First-principles data

Compound, Case, Functional, Remark, Base-10 logarithm of the forward reaction rate constant in s⁻¹ at 200 °C, Base-10 logarithm of the forward reaction rate constant in s⁻¹ at 300 °C, Base-10 logarithm of the forward reaction rate constant in s⁻¹ at 400 °C, "log10 kb (s⁻¹ per site, unit coverages) at 300 °C", log10 of the reactive sticking coefficient at 300 °C
reaction Si(CH3)3(N(C(CH3)(NCH3))(CH3))* → Me-amd* + Si(CH3)3* on Ru(0001), "Me-amd: N,N'-dimethylacetamidinate", harmonic transition-state theory on optB88-vdW//rev-vdW-DF2, the same calculation in rev-vdW-DF2 missed its lab check on barriers, 3.4, 5.0, 6.1, -3.2, 0.0